Simulation summary

Within PBEsol, W vacancy in W5Si3 [I4/mcm] (remark: the same calculation in r2SCAN missed its lab check on diffusion in compounds) is found to have an effective formation energy at 300 °C and exact stoichiometry of 0.58 eV.
Within RPBE, a native palladium interstitial (Pd_i) in palladium silicide [P-62m, No. 189] (remark: not checked against measurements; the crystal distorts easily, so it may depend on the cell) is found to have an effective formation energy at 300 °C and exact stoichiometry of 0.70 eV.
Within RPBE, the Cu vacancy on Al-terminated C2/m CuAl(110) (ideal cut, lowest-energy termination, cell with β = 125°) (remark: not checked against measurements; its lowest form is Al vacancy plus Al on Cu's site; a lower form of the defect may exist; may depend on the cell's size; this ideal face wouldn't be stable in equilibrium) is found to have an effective formation energy at 300 °C relative to the stoichiometric bulk crystal of -0.11 eV.
Within r2SCAN, a vacant calcium site (VCa) in Al4Ca [I4/mmm, No. 139] (remark: this method missed its lab check on diffusion in compounds) is found to have an effective formation energy at 300 °C and exact stoichiometry of 0.64 eV.
Within r2SCAN, the Si vacancy on Mo/Si-terminated A15 Mo3Si(100) (ideal cut, lowest-energy termination) (remark: not checked against measurements) is found to have an effective formation energy at 300 °C relative to the stoichiometric bulk crystal of 2.97 eV.
Within r2SCAN, interstitial Os in OsAl [Pm-3m] (remark: not checked against measurements; uses lower magnetic states in which it wasn't relaxed) is found to have an effective formation energy at 300 °C and exact stoichiometry of 6.28 eV.
A native zirconium interstitial (Zr_i) in Al3Zr4 [P6/mmm, No. 191] was studied in RPBE (remark: not checked against measurements; its lowest form is Zr on Al's site plus Al interstitial), where its effective formation energy at 300 °C and exact stoichiometry equals 4.56 eV and its complex binding energy (Zr on Al's site and Al interstitial, positive if bound) equals 0.81 eV.
A vacant nickel site (VNi) in nickel monoaluminide [Pm-3m, No. 221] was studied in PBEsol (remark: the same calculation in r2SCAN missed its lab check on diffusion in compounds), where its effective formation energy at 300 °C and exact stoichiometry equals 0.67 eV.
Within PBEsol, a vacant rhodium site (VRh) in rhodium silicide [P2_13, No. 198] (remark: the same calculation in r2SCAN missed its lab check on diffusion in compounds) is found to have an effective formation energy at 300 °C and exact stoichiometry of 1.32 eV.
Within RPBE, the Al vacancy on Al-terminated θ-CuAl2(211) (ideal cut, lowest-energy termination) (remark: not checked against measurements; this ideal face wouldn't be stable in equilibrium) is found to have an effective formation energy at 300 °C relative to the stoichiometric bulk crystal of 0.35 eV.
Within PBEsol, Ta-Si divacancy in TaSi2 [P6222] (remark: the same calculation in r2SCAN missed its lab check on diffusion in compounds) is found to have an effective formation energy at 300 °C and exact stoichiometry of 4.12 eV.
the Ti vacancy on Al/Ti-terminated L10 TiAl(110) (surface reconstruction not considered) was studied in PBEsol (remark: not checked against measurements; uses lower magnetic states in which it wasn't relaxed), where its effective formation energy at 300 °C relative to the stoichiometric bulk crystal equals 1.13 eV.
the Si surface vacancy on CrB-structured LuSi(110) with Si termination (bulk-terminated, minimum-surface-energy termination) was studied in RPBE (remark: not checked against measurements; uses lower magnetic states in which it wasn't relaxed), where its effective formation energy at 300 °C relative to the stoichiometric bulk crystal equals 0.36 eV.
Within RPBE, surface V_Ru on RuAl(211) (CsCl prototype, Al/Ru termination) (surface reconstruction not considered) (remark: not checked against measurements; uses lower magnetic states in which it wasn't relaxed; this ideal face wouldn't be stable in equilibrium) is found to have an effective formation energy at 300 °C relative to the stoichiometric bulk crystal of -0.38 eV.
Within PBEsol, the Al monovacancy on C2/m Al8Mo3(201) with Al termination (most stable displacive 1×1 reconstruction found, indexed in the β = 101° cell) (remark: not checked against measurements; its lowest form is 3 × Al vacancy plus 2 × Al adatom; a lower form of the defect may exist; may depend on the cell's size; this form of the face wouldn't be stable in equilibrium) is found to have an effective formation energy at 300 °C relative to the stoichiometric bulk crystal of 0.09 eV.
Within RPBE, Ru_Si-V_Si pair in Ru2Si [Pnma, No. 62] (remark: the same calculation in r2SCAN missed its lab check on diffusion in compounds; its lowest form is Ru vacancy plus 2 × Ru on Si's site) is found to have an effective formation energy at 300 °C and exact stoichiometry of 2.97 eV.
the Zr adatom on Al-terminated L12 Al3Zr(110) (bulk-terminated, minimum-surface-energy termination) was studied in r2SCAN (remark: not checked against measurements; uses lower magnetic states in which it wasn't relaxed), where its effective formation energy at 300 °C relative to the stoichiometric bulk crystal equals 1.03 eV.
Within r2SCAN, Si_Rh-V_Rh pair in Rh2Si [Pnma, No. 62] (remark: this method missed its lab check on diffusion in compounds) is found to have an effective formation energy at 300 °C and exact stoichiometry of 3.82 eV.
Within PBEsol, Si_Ca-V_Ca pair in calcium monosilicide [Cmcm, No. 63] (remark: the same calculation in r2SCAN missed its lab check on diffusion in compounds) is found to have an effective formation energy at 300 °C and exact stoichiometry of 3.36 eV.
a single Zr vacancy on Zr3Al(111) (L12 structure, Al/Zr termination) (surface reconstruction not considered) was studied in RPBE (remark: not checked against measurements), where its effective formation energy at 300 °C relative to the stoichiometric bulk crystal equals 0.81 eV.
Within r2SCAN, interstitial Al in Al3Ti [I4/mmm] (D022 structure) (remark: not checked against measurements) is found to have an effective formation energy at 300 °C and exact stoichiometry of 2.26 eV.
Titanium–silicon divacancy in titanium monosilicide [Pnma, No. 62] was studied in r2SCAN (remark: this method missed its lab check on diffusion in compounds; uses lower magnetic states in which it wasn't relaxed), where its effective formation energy at 300 °C and exact stoichiometry equals 3.74 eV.
Within r2SCAN, a native hafnium interstitial (Hf_i) in hafnium monosilicide [Pnma, No. 62] (remark: not checked against measurements; its lowest form is Hf on Si's site plus Si interstitial) is found to have an effective formation energy at 300 °C and exact stoichiometry of 8.04 eV and a complex binding energy (Hf on Si's site and Si interstitial, positive if bound) of 2.06 eV.
the Al adatom on Al/Y-terminated D019 Al3Y(10-10) (bulk-terminated, minimum-surface-energy termination) was studied in PBEsol (remark: not checked against measurements), where its effective formation energy at 300 °C relative to the stoichiometric bulk crystal equals 0.31 eV.